Simulation summary

[HSE06 ΔSCF on r2SCAN+rVV10 geometries] F-terminated monoclinic HfO2(001) (7.6 bridging F/nm²), surface Hf atom (bonded to 4 O and 2 F, and to F of the adsorbate; 1.1 Å below the adsorbate-free surface's top heavy atom) beside intact adsorbed CF4, areal coverage of 0.95 per square nanometer (remark: its lab check passed, but had no case like this; one of several forms of this termination; the surface is metastable, as it has a lower form; less sure for a transition metal in a compound): XPS chemical shift of Hf 4f7/2 from the substrate component = 0.24 eV